First-principles data

r2SCAN+rVV10 run on Co4P3S (Pm), (011) surface finished: surface energy = 1.15 J/m2
r2SCAN+rVV10 run on Cd5O2(PO4)2 (P2_1/c), (010)-oriented surface finished: surface energy = 1.01 J/m2
r²SCAN run on Hf3CO4 (Pnma), (001) surface finished: surface energy = 0.92 J/m2
r²SCAN run on Ti2IrPd2 (I4/mmm), (001)-oriented surface finished: surface energy = 2.06 J/m2
r²SCAN run on Ag4PbMg13In2Te20 (I-4), (101) surface (remark: may be polar) finished: surface energy = 0.41 J/m2
r²SCAN run on Ca3MoO6 (P2_1/c), (010)-oriented surface finished: surface energy = 1.04 J/m2
r²SCAN run on Co5Ni2Pt5 (P-1), (-121)-oriented surface finished: surface energy = 1.84 J/m2
r²SCAN run on PaPt5Al (P4/mmm), (111)-oriented surface finished: surface energy = 1.71 J/m2
r²SCAN run on BaAu2SnSe4 (C222_1), (001)-oriented surface finished: surface energy = 0.32 J/m2
r2SCAN+rVV10 run on CaYSi2Te6 (P2_1), (101)-oriented surface finished: surface energy = 0.42 J/m2
r²SCAN run on Hf2Se3 (Fddd), (013)-oriented surface finished: surface energy = 0.54 J/m2
r2SCAN+rVV10 run on Nb3Ge5As (C2), (131) surface finished: surface energy = 1.56 J/m2